- polar orthorhombic (Pca21) HfO2 with Lu on 6.25% of the cation sites and compensating vacancies on 1.56% of the O sites, (111) film at 0% biaxial strain, one quasi-random Hf30Lu2O63 cell: r²SCAN+rVV10 mean Lu charge state from Bader partitioning, positive for electron loss 2.21 e, mean Hf charge state from Bader partitioning, positive for electron loss 2.73 e, mean O charge state from Bader partitioning, positive for electron loss -1.37 e